Calculated properties

D022 VAl3, Sb substitutional on Al (site 2 of 2), on 1 of 27 sublattice sites by r²SCAN (remark: doubtful: the average over energy may be far from the value at the Fermi level itself, and can even change the other way) => density of states within about 0.4 eV of the Fermi level 0.332 states/eV per atom
Sc4TeSe3 (Pm-3m) by PBEsol (remark: doubtful: the cell and its end members may not have kept one structure) => energy of mixing from ScSe and ScTe in the Fm-3m structure 53.18 meV/atom